| formula | system | functional | remark | result |
|---|---|---|---|---|
| electron-induced fragmentation of a free Sb(OH) molecule into a singly charged antimony cation, neutral OH and 2 outgoing electrons | - | B2GP-PLYP-D3(BJ)//ωB97X-D3(BJ) | not checked against measurements; an atom's spin-orbit lowering may be too small | thermochemical threshold E_th(0 K) 11.64 eV |
| carbon-depositing step CHC* → CH* + C* on the (111) face of molybdenum | - | RPBE//rev-vdW-DF2 | - | transition-state energy relative to the adsorbed reactant 1.21 eV |
| model SiOCH: methylated a-SiO2, 2.8 Si-CH3 nm⁻², 1.4 OH nm⁻² | reaction Ru(tmm)(CO)3 → Ru(tmm)(CO)2* + CO (Ru(tmm)(CO)3 = tricarbonyl(trimethylenemethane)ruthenium) at a full inhibitor layer of HCOOH (bound by HCOOH + OH* → CHO2* + H2O; 1.4 per nm²), less one molecule per cell,, at a gas pressure of 10 Pa, in a 1.45 nm² simulation cell | transition-state theory on ωB97M-V//r²SCAN+rVV10 | not checked against measurements; an unconfirmed saddle; one patch of a glass that a learned potential made; the slab may have a lower form; with estimated vibrations | log10 of the net rate per site in s⁻¹ at 150 °C, ignoring competing reactions -14.1; log10 of the net rate per site in s⁻¹ at 250 °C, ignoring competing reactions -11.5; log10 of the net rate per site in s⁻¹ at 350 °C, ignoring competing reactions -9.7 |
| 2-atom Mo cluster on CH3-terminated Si(111), with one CH3 per top-layer Si atom | lowest-energy flat-lying configuration | r²SCAN+rVV10 | - | minimum intra-cluster Mo-Mo bond length 2.01 Å; shortest distance to a surface H atom 2.62 Å; Σq_Bader over the cluster atoms 0.07 e; net spin magnetization of the cluster by Hirshfeld partitioning 0.0 μ_B; binding energy of the cluster to the surface, relative to the free cluster in the same frozen geometry (positive if bound) 0.37 eV |